Simulation summary

Compound & Case & Functional & Remark & Result \\
\hline
clean GaN(000$\bar{1}$)-(2×2) with Ga adatoms & neutral Zn atom on Ga's site, periodic surface cell, 1.05 nm² & r2SCAN+rVV10 & the polar slab has an unscreened field & mean length of the Zn atom's bonds to the host (in an adatom's place) 2.06 Å; average bond distance ⟨r⟩ to the surrounding host atoms for Zn in the second atomic plane 2.11 Å; mean length of the Zn atom's bonds to the host (in the fourth atomic layer) 2.02 Å; mean distance from zinc in the sixth atomic layer to its bonded host neighbours 2.01 Å \\
clean GaAs(111)A-2×2 & neutral Zn atom on Ga's site, 1.66 nm² cell & r2SCAN+rVV10 & a carrier lies partly on the slab's underside & ⟨d(Zn–host)⟩ for the bonds of Zn in the top atomic layer 2.42 Å; mean Zn–host bond length with Zn two atomic layers below the topmost layer 2.46 Å; mean length of the Zn atom's bonds to the host (in the fifth atomic layer) 2.43 Å \\